Computed values

At the LDA on r²SCAN+rVV10 geometries level, a free-standing Hf<sub>0.5</sub>Zr<sub>0.5</sub>O<sub>2</sub> slab (parent phase: polar orthorhombic Pca21, orientation: (110), cation layers: 8) (polar axis c, Hf and Zr in alternate planes, with 5 H2O taken up on each face per 37 Å² cell) (remark: the same calculation in r2SCAN+rVV10 missed its lab check) shows a surface energy (mean of both faces, relative to the crystal and free H2O at 0 K) of -1.61 J m⁻² and an integral adsorption energy per H<sub>2</sub>O, starting from the uncovered film (negative for exothermic uptake) of -1.560 eV.

At the one-shot HSE06 on r²SCAN+rVV10 orbitals and geometries level, a slab model of the monoclinic HfO<sub>2</sub> (111) surface (P21/c, free-standing, 5 cation layers) (with 1 H2O taken up on each face per 49 Å² cell) (remark: the same calculation in r2SCAN+rVV10 missed its lab check) shows a surface energy (mean of both faces, relative to the crystal and free H2O at 0 K) of 0.84 J m⁻² and an integral adsorption energy per H<sub>2</sub>O, starting from the uncovered film (negative for exothermic uptake) of -1.562 eV.

According to optB88-vdW//rev-vdW-DF2, the (10-11) surface plane of NbSi<sub>2</sub> (niobium disilicide) (P6<sub>4</sub>22) (outer planes as cut: Nb/NbSi/Si/Si at depths of 0.0/0.6/1.1/1.7 Å) (remark: not checked against measurements) has a surface energy (at mid-range chemical potentials) of 2.76 J m⁻².

According to RPBE//rev-vdW-DF2, the (103) surface of VAl3 (I4/mmm) (outer planes as cut: Al/V/Al/Al at depths of 0.0/0.6/1.1/1.7 Å, axes: 3.8 × 3.8 × 8.3 Å) (remark: not checked against measurements) has a surface energy (at mid-range chemical potentials) of 2.12 J m⁻².

At the r²SCAN+rVV10 level, a free-standing (100) film of 10 cation layers cut from α-PbO2-type (Pbcn) TiO2 (indexed on a 4.5 × 5.5 × 4.9 Å cell, bare) (remark: not checked against measurements) shows a surface energy (mean of both faces) of 1.73 J m⁻² and an abs. face-to-face vacuum-level offset of 0.00 eV.

According to rev-vdW-DF2, the (100) surface of IrSi (Pnma) (outer planes as cut: Si/Ir2/Si/Si at depths of 0.0/1.0/2.0/2.8 Å, axes: 5.6 × 3.3 × 6.3 Å) (remark: not checked against measurements) has a surface energy of 2.72 J m⁻².

At the r²SCAN+rVV10 level, a freestanding (101)-oriented tetragonal ZrO<sub>2</sub> (P42/nmc) thin film with a thickness of 5 cation layers (indexed on a 3.6 × 3.6 × 5.2 Å cell, with 4 × (O added as a peroxide) on each face per 45 Å² cell) (remark: not checked against measurements) shows a surface energy (mean of both faces, relative to the crystal and free O2 at 0 K) of 2.12 J m⁻², a total energy referenced to the bulk monoclinic (P21/c) crystal and isolated O<sub>2</sub> molecules at T = 0 K of 662.2 meV per cation, a relative energy of the parent bulk polymorph, referenced to bulk monoclinic P21/c of 60.9 meV per cation, an energy to add oxygen from O<sub>2</sub> to the adsorbate-free film as peroxide, per added atom (negative if downhill) of 0.467 eV, an abs. face-to-face vacuum-level offset of 0.14 eV and a shift in bulk-based ionization potential from the bare-slab value (averaged over both surfaces) of 0.38 eV.

According to r²SCAN+rVV10 on rescaled PBEsol geometries, the (0001) surface plane of Ru (elemental ruthenium) (P6<sub>3</sub>/mmc) (unreconstructed) (remark: not checked against measurements) has a surface energy of 3.18 J m⁻².